Simulation summary

Ag2PbHgCl6 (R3, No. 146)
functional: r2SCAN+rVV10
nearest-neighbour bond length d(Hg–Cl): 2.63 Å
nearest-neighbour bond length d(Ag–Cl): 2.65 Å
nearest-neighbour bond length d(Pb–Cl): 2.83 Å

Ti2V3Ru (R-3m, No. 166)
functional: DFT (r2SCAN)
ΔEf: -0.27 eV/atom